Task: estimate the r2SCAN meta-GGA result for an O atom (bonded to 2 In and 2 Zn; 2.86 Å from the defect) at an O vacancy holding one H (charge -1; as H on metal; the missing O was bonded to 2 In and 1 Zn; nearest metals In at 1.6 Å, In at 2.1 Å, In at 2.2 Å, Zn at 2.6 Å and Zn at 3.1 Å) in amorphous In-Ga-Zn-O (In:Ga:Zn = 3:1:1) (remark: not checked against measurements; a learned potential made the glass; it may ionize in a larger cell; metals trap two of the electrons, and in HSE06 such forms are almost never as stable as charge +1; without the cell's charged background, about 0.2 eV higher per unit of positive charge; with the core hole its sign may differ).
Answer: O 1s BE shift (initial state only) vs. mean O BE of the defect-free film 0.63 eV and defect-induced initial-state shift in the O 1s binding energy of the same atom 0.10 eV

Task: estimate the r2SCAN meta-GGA result for a pair made of a missing O atom and F substituting for O in quartz (silica) (P3_221) (charge -1) (remark: such values missed their lab check; the frozen core may make Si's shifts 10 to 20% too large).
Answer: initial-state ΔBE(Si 2p) vs. defect-free crystal (single atom at r = 1.4 Å from defect center) -1.47 eV, initial-state ΔBE(Si 2p) vs. defect-free crystal (single atom at r = 1.7 Å from defect center) -1.58 eV, initial-state ΔBE(Si 2p) vs. defect-free crystal (single atom at r = 2.9 Å from defect center) -0.92 eV, initial-state Si 2p core-level binding-energy shift relative to the perfect crystal (single atom 3.8 Å from the defect center, lower value of the 2 inequivalent sites at that distance) -1.13 eV and initial-state ΔE_B(Si 2p) w.r.t. perfect crystal (one atom at r = 3.8 Å from defect center, higher-valued of 2 site types at this r) -0.84 eV

Q: What does r2SCAN meta-GGA give for a Zn atom (bonded to 4 O; 3.77 Å from the defect) at interstitial H (charge -1; as H on metal; nearest metals Zn at 1.6 Å, Zn at 1.9 Å, Ga at 2.2 Å, Ga at 3.0 Å and Ga at 3.1 Å) in amorphous Ga-Zn-O with Ga:Zn = 1:1 (remark: not checked against measurements; a learned potential made the glass; usually not the lowest form at this charge; without the cell's charged background, about 0.2 eV higher per unit of positive charge; with the core hole its sign may differ)?
A: The Zn 1s BE shift (initial state only) vs. mean Zn BE of the defect-free film is 0.28 eV and the defect-induced initial-state shift in the Zn 1s binding energy of the same atom is -0.01 eV.

Task: estimate the ωB97M-V/C-PCM//B3LYP-D4 with no outer waters result for the aqueous equilibrium [WO(O2)2(OH)2]²⁻ + H2O2 ⇌ [WO(O2)3]²⁻ + 2 H2O (ligand, in any protonation state: peroxide) (remark: not checked against measurements, and ωB97M-V/SMD's mean absolute error on binding constants is 8.1 log units).
Answer: log K at 25 °C 5.2

Q: What does r²SCAN+rVV10 give for a Mo atom (in F5Mo; bonded to 5 F, and to Al of the surface) of the adsorbed product of the step MoF6 → MoF5* + F* on adsorbate-free Al (111) facet (coverage 0.91 per nm²) (remark: the product may have lower forms)?
A: The smallest bond length d(Mo–F) is 1.90 angstrom, the maximum bond distance r_max(Mo–F) is 2.17 angstrom, the Mo–Al bond length to the surface is 2.68 angstrom and the z coordinate relative to the highest non-hydrogen atom of the slab without adsorbate is 2.3 angstrom.

Q: What does r²SCAN+rVV10 give for the reaction Si-O + H2O → Si-OH + H-O of one molecule with one Si-O bond in non-crystalline SiOCN with 11 atom % H (represented by Si40O40N18C10H14) (at one 1.66 Å bond picked as typical, with the attacked Si bonded to 2 O, 1 N and 1 C, and the leaving O to 2 Si at an angle of 120° to the bond, at the transition state) (remark: the glass is a bond-switching model; the attacked bond doesn't fully break)?
A: The imaginary normal-mode frequency with the remainder of the glass matrix immobilized is 950 cm-1, the Si–O distance (attacked atom to leaving atom) is 1.83 angstrom, the distance of the molecule's oxygen atom from the attacked silicon atom is 1.79 angstrom, the distance d(O–H) between the molecule's O and the H being transferred is 1.33 angstrom and the distance between the leaving O and the transferred H is 1.13 angstrom.

Task: estimate the optB88-vdW//rev-vdW-DF2 result for the splitting of surface-bound Mo(NH)Cl into surface-bound Mo(NH) and one chlorine adatom on the (001) face of beta-Mo2N terminated by molybdenum and nitrogen (remark: this method puts whole depositions too far uphill; the program warned about an electronic state).
Answer: reaction energy at infinite separation of the adsorbed species 0.87 eV

Q: What does scalar-relativistic ωB97M-V give for a single gas-phase pair of neutral Kr and Tc atoms (lowest electronic state found, head-on collision, by centre-of-mass energy) (remark: not checked against measurements)?
A: The distance of closest approach at 1000 eV is 0.643 angstrom and the distance of closest approach at 3000 eV is 0.4622 angstrom.

Task: estimate the PBEsol ΔSCF on r²SCAN+rVV10 geometries result for a Cl atom (bonded to 3 Ru of the surface) of reacted Si(nPr)Cl3 (split into C3H7Cl2Si (on Ru) and Cl (on Ru)) on adsorbate-free Ru (0001) facet (coverage 0.99 per nm²) (remark: not checked against measurements; other products may be lower).
Answer: core-level Cl 2p3/2 binding-energy shift (relative to Cl bonded to Si in gaseous Si(nPr)Cl3, after adding the adsorbate-free surface's work function) -1.94 eV

Q: What does transition-state theory on optB88-vdW//r²SCAN+rVV10 give for the reaction MoO2Cl2 → MoO2Cl* + Cl* at a full inhibitor layer of hexamethyldisilazane (bound by SiMe3(NHSiMe3) → Si2C6H18N* + ½ H2; 1.7 per nm²), less one molecule per cell, on clean TiN(100) (1.78 nm² cell, gas at 10 Pa) (remark: not checked against measurements; its electronic state is in doubt; with estimated vibrations)?
A: The Arrhenius parameter E_a for the rate constant from the adsorbed state at 400 °C is 0.81 eV, the log10 of the rate constant from the adsorbed state in s⁻¹ at 400 °C is 7.2, the log10(k_−1/s⁻¹) for the reverse step at 400 °C is 9.7 and the log10 of the forward rate per site in s⁻¹ at 400 °C, ignoring the reverse reaction is 4.2.

Task: estimate the optB88-vdW//r²SCAN+rVV10 result for the reaction O-H* + Hf(MeCp)2Me2 → O-Hf(MeCp)2Me* + CH4 (Hf(MeCp)2Me2 = dimethylbis(methylcyclopentadienyl)hafnium) on amorphous Al2O3 with 7.2 OH per nm² (2.22 nm² cell) (remark: not checked against measurements; one patch of a glass that a learned potential made; the slab has a lower form).
Answer: reaction energy before product desorption, relative to the separated reactants -3.07 eV, E(separated products) − E(separated reactants) -2.78 eV and energy required to desorb the gaseous product 0.29 eV

Task: estimate the ωB97M-V//ωB97X-D3(BJ) result for the gas-phase dissociation CoCl2(SMe2)⁺ → CoCl2⁺ + Me2S (remark: not checked against measurements; a ground state's spin is unsure).
Answer: 0 K dissociation energy 2.69 eV

Q: What does PBE0-D3(BJ)//ωB97X-D3(BJ) give for the gas-phase ion-pair formation e⁻ + AuMe(CNMe) → AuMe⁺ + CNMe⁻ (as loosely held pieces) + e⁻ (CNMe: methyl isocyanide) (remark: not checked against measurements)?
A: The 0 K thermochemical threshold energy is 11.58 eV.

Q: What does PBEsol ΔSCF on r²SCAN+rVV10 geometries give for a Zn atom (bonded to 2 Cl, and to 2 O of the surface) of intact adsorbed ZnCl2 on amorphous InGaZnO4 with 6.9 OH per nm² (coverage 0.86 per nm²) (remark: its lab check passed, but had no case like this; one small patch, and a learned potential made the glass; the surface is metastable, as it has a lower form; its calibration, in a metal, may not carry over; a bond of the surface opens)?
A: The Zn 2p3/2 BE (vs. E_vac of the adsorbate-free surface, one-point calibration to experiment) is 1026.88 eV.

Q: What does ωB97M-V//r²SCAN+rVV10 give for the ligand transfer O* + CF4 → O-CF3* + F*, which hands F to a top Hf atom (originally bonded to 6 O) on m-HfO2(-111), clean surface (1.31 nm² cell) (remark: not checked against measurements)?
A: The adsorption energy of the reactant in the initial state, negative when bound is -0.42 eV and the energy of the product relative to the separated reactants is -2.24 eV.

Task: estimate the r2SCAN meta-GGA result for interstitial carbon near the interfaces of SiO2 on the polar basal faces of 4H-SiC (0.7 Å into the 4H-SiC from interface 2, the C face, (000-1), of 4H-SiC against SiO2, bonded to 1 C + 3 Si at charge +2, bonded to 1 C + 1 H + 2 Si at charge -2, Fermi level at the VBM of 4H-SiC, against graphite) (remark: one site in one model; the defect moves or rebonds away from this site; its depth differs with its charge; not checked against measurements).
Answer: formation energy of the defect with charge q = -1 6.09 eV and formation energy of the defect with charge q = -2 9.38 eV